{"compound": "ZnSrGeS4", "space_group": "I-4, tetragonal", "method": "DFT (r2SCAN)", "cell volume per atom [Å³ per atom]": 23.9}
{"compound": "GdOBr", "space_group": "P4/nmm", "method": "hybrid DFT (HSE06)", "ΔEf [eV/atom]": -2.14}